{"compound": "karrooite (MgTi2O5)", "system": "Ta atom occupying a Ti lattice site, sublattice concentration 1/12", "method": "optPBE-vdW", "remark": "doubtful: the moment doesn't fit the electron count, so bands are partly filled on this k-mesh", "net spin magnetization integrated over the cell [Bohr magnetons]": 0.689, "maximum local spin moment [Bohr magnetons]": 0.097}
{"compound": "molybdenum manganese fluoride (MoMnF5)", "space_group": "C2/c, monoclinic", "system": "neutral missing Mn atom, simulation box of 28 atoms", "method": "MGGAC", "net spin magnetization integrated over the cell [Bohr magnetons]": 5.005, "maximum local spin moment [Bohr magnetons]": 4.619}
{"compound": "Cd2Zn4SeTe5", "space_group": "P3m1", "system": "neutral Cd vacancy (site 2 of 2), 36-atom cell", "method": "DFT-PBEsol", "remark": "doubtful: the moment doesn't fit the electron count, so bands are partly filled on this k-mesh", "net spin magnetization integrated over the cell [Bohr magnetons]": 0.519, "maximum local spin moment [Bohr magnetons]": 0.057}
{"compound": "NiSO4", "space_group": "Cmcm, orthorhombic", "system": "neutral antisite Ni on the S sublattice, simulation box of 36 atoms", "method": "N12", "remark": "not the ground state", "net spin magnetization integrated over the cell [Bohr magnetons]": 10, "maximum local spin moment [Bohr magnetons]": 1.449}
{"compound": "In2AsSb", "space_group": "Pmc21, orthorhombic", "system": "neutral missing Sb atom, simulation box of 32 atoms", "method": "TM", "remark": "doubtful: the moment doesn't fit the electron count, so bands are partly filled on this k-mesh", "net spin magnetization integrated over the cell [Bohr magnetons]": 0.747, "maximum local spin moment [Bohr magnetons]": 0.129}
{"compound": "CaOF", "space_group": "C2/m, monoclinic", "system": "P atom occupying an O lattice site, sublattice concentration 1/8", "method": "DFT-PBEsol", "net spin magnetization integrated over the cell [Bohr magnetons]": 1, "maximum local spin moment [Bohr magnetons]": 0.147}
{"compound": "AsOF", "space_group": "P21/c, monoclinic", "system": "P atom occupying an O lattice site, x_P = 12.5%", "method": "PBEsol+SOC", "net spin magnetization integrated over the cell [Bohr magnetons]": 1, "maximum local spin moment [Bohr magnetons]": 0.353, "largest absolute orbital contribution to an atom's magnetic moment [Bohr magnetons]": 0.000}
{"compound": "zirconium titanium sulfide (Zr2TiS6)", "system": "neutral missing S atom (next to 1 Ti and 2 Zr) in a sheet, simulation box of 27 atoms", "method": "DFT-PBEsol", "remark": "doubtful: the moment doesn't fit the electron count, so bands are partly filled on this k-mesh", "net spin magnetization integrated over the cell [Bohr magnetons]": 0.999, "maximum local spin moment [Bohr magnetons]": 0.194}
{"compound": "wolframite-type NiMoO4", "system": "Pd atom occupying a Mo lattice site, sublattice concentration 1/4", "method": "DFT-PBEsol", "net spin magnetization integrated over the cell [Bohr magnetons]": 6, "maximum local spin moment [Bohr magnetons]": 1.198}
{"compound": "Ba2BiTaO6", "space_group": "C2/m", "system": "Ge substituting for Ta, 1 in 4", "method": "B3LYP", "remark": "doubtful", "net spin magnetization integrated over the cell [Bohr magnetons]": 1}
{"compound": "vanadium platinum selenide (VPtSe4)", "system": "P atom occupying a Se lattice site (site 3 of 4) in a sheet, x_P = 6.25%", "method": "DFT-PBEsol", "remark": "doubtful: the moment doesn't fit the electron count, so bands are partly filled on this k-mesh", "net spin magnetization integrated over the cell [Bohr magnetons]": 2.5, "maximum local spin moment [Bohr magnetons]": 0.726}
{"compound": "Cd2Zn3S2Te3", "space_group": "Cm, monoclinic", "system": "In atom occupying a Cd lattice site (next to 4 Te), sublattice concentration 1/6", "method": "DFT-r2SCAN", "remark": "doubtful: the moment doesn't fit the electron count, so bands are partly filled on this k-mesh", "net spin magnetization integrated over the cell [Bohr magnetons]": 0.778, "maximum local spin moment [Bohr magnetons]": 0.156}